First-principles data

Task: estimate the DFT-r2SCAN result for Mg4RhCu3 (space group P4/mmm).
Answer: ΔHf -0.2 eV/atom

Q: What does DFT-r2SCAN give for DyGa₃Ru (space group Pm3̄m)?
A: The ΔHf is -0.6 eV/atom.

Task: estimate the DFT-r2SCAN result for CoFe₅Ge₆ (space group P2/m).
Answer: ΔHf 0.0 eV/atom

Q: What does DFT-r2SCAN give for Hf₂MnSb₅Zr₈ (space group I422)?
A: The ΔHf is -0.7 eV/atom.

Q: What does r2SCAN+rVV10 give for Br₃CsHgPb (space group C2/m)?
A: The ΔHf is -1.1 eV/atom.

Task: estimate the DFT-r2SCAN result for F₅Na₂Sc (space group Cmcm).
Answer: ΔHf -3.6 eV/atom

Q: What does r2SCAN+rVV10 give for AgBr₄Pb (space group P2₁/c)?
A: The ΔHf is -0.6 eV/atom.

Q: What does r2SCAN+U+rVV10 give for Cl₆K₃V (space group P2₁/c)?
A: The ΔHf is -2.0 eV/atom.